| crystal | system | theory | remark | result |
|---|---|---|---|---|
| cleavage of the Si–O bond by HF in water for the Si(OSiH3)(OH)2-OSiH3 cluster model of SiO2 | explicit solvation by 3 further H2O, 1 mol dm⁻³ etchant, by an associative mechanism | PBE0-D3(BJ)/SMD//B3LYP-D4 | this method missed its lab check; in ωB97M-V/SMD it lies below a neighboring minimum, so is no barrier from that side | G(TS2) − G(separated reactants) for H transfer at 25 °C 43.8 kJ/mol |
| aqueous cleavage of the Ti-N bond of Ti(OOH)(OH)2-NHTi(OH)3 (a cluster model of titanium nitride in peroxide) by HF with H3O⁺ | 3 additional explicit water molecules, 1 M preassociated etchant, incoming ligand binds to the metal first | ωB97M-V/C-PCM//B3LYP-D4 | this method missed its lab check; no saddle was found, so a constrained structure stands in for it; includes the metal's uptake of water; the metal may hold too few waters; forms with a further bridge, which can be much lower, were left out | Gibbs free energy of TS2 (Ti–N bond cleavage) relative to the separated reactants at 25 °C -39.3 kJ/mol |
| aqueous reaction of OH⁻ and N(CH3)4⁺ with Si(NH2)3-NH2 (a model cluster for Si3N4) that breaks the Si–N bond | associative route in 1 M pre-associated etchant with 3 extra explicit solvent waters | PBE0-D3(BJ)/SMD//B3LYP-D4 | this method missed its lab check; in ωB97M-V/SMD it lies below a neighboring minimum, so is no barrier from that side | G(TS2) − G(separated reactants) for H transfer at 25 °C 35.1 kJ/mol |
| Ge-Te bond oxidation in an aqueous medium with H2O2 as the oxidizing agent (GeTe represented by a GeH2(OH)-TeGeH3 cluster) | reactants plus 3 explicit H2O, etchant conc. 1 M, multistep oxidative route | ωB97M-V/C-PCM//B3LYP-D4 | this method missed its lab check; in ωB97M-V/SMD it lies below a neighboring minimum, so is no barrier from that side | Gibbs energy ΔG at 25 °C of transition state 2 (2 hydrogen transfers) referenced to infinitely separated reactants -71.3 kJ/mol |
| the aqueous cleavage of the B-O bond of B(OH)2-OSi(OH)3 (a cluster model of borosilicate glass) by HF with H3O⁺ | 3 further explicit waters, etchant at 1 mol/L, its parts already together, associative path | r2SCAN-D4/SMD//B3LYP-D4 | this method missed its lab check; in ωB97M-V/SMD it lies below a neighboring minimum, so is no barrier from that side | G(TS2) − G(separated reactants) for H transfer at 25 °C 3.7 kJ/mol |
| Si–Si bond cleavage by aqueous F⁻ at the (100)-like Si(OH)F-Si edge site of the H-terminated Si10 cage cluster | explicit solvation by 3 further H2O, 1 mol dm⁻³ etchant, by an associative mechanism | ωB97M-V/SMD//B3LYP-D4 | this method missed its lab check; no saddle was found, so a constrained structure stands in for it | G(TS2) − G(separated reactants) for the Si–Si bond-breaking step at 25 °C 14.7 kJ/mol |
| cleavage of the Si–O bond by HF in water for the Si(OH)2F-OSiH3 cluster model of SiO2 | explicit solvation by 3 further H2O, 1 mol dm⁻³ etchant, by an associative mechanism | DLPNO-CCSD(T)/CBS//B3LYP-D4 plus ωB97M-V/SMD solvation | this method missed its lab check; in ωB97M-V/SMD it lies below a neighboring minimum, so is no barrier from that side | G(TS2) − G(separated reactants) for H transfer at 25 °C 40.5 kJ/mol |
| the aqueous oxidation of the In-P bond of In(OH)2(H2O)-PH2 (a cluster model of InP) by H2O2 | 3 further explicit waters, etchant at 1 mol/L, multistep oxidation | r2SCAN-D4/SMD//B3LYP-D4 | this method missed its lab check; in ωB97M-V/SMD it lies below a neighboring minimum, so is no barrier from that side; includes the metal's uptake of water; the metal may hold too few waters | Gibbs energy ΔG at 25 °C of transition state 2 (2 hydrogen transfers) referenced to infinitely separated reactants -308.5 kJ/mol |
| the aqueous cleavage of the Si-Si bond of SiH2(OH)-Si(SiH3)2GeH3 (a cluster model of SiGe) by F⁻ | 3 further explicit waters, etchant at 1 mol/L, associative path | ωB97M-V/SMD//B3LYP-D4 | this method missed its lab check; in ωB97M-V/SMD it lies below a neighboring minimum, so is no barrier from that side; the vibrations don't confirm a saddle | G(TS2) − G(separated reactants) for the Si–Si bond-breaking step at 25 °C 26.2 kJ/mol |
| Si–Si bond rupture on H₂O attack in aqueous medium (silicon represented by the cluster SiH2(OH)–Si(SiH3)3) | in neat water with 3 additional explicit waters, direct route without adduct formation | ωB97M-V/C-PCM//B3LYP-D4 | this method missed its lab check; in ωB97M-V/SMD it lies below a neighboring minimum, so is no barrier from that side | G(TS2) − G(separated reactants) for H transfer at 25 °C 51.6 kJ/mol |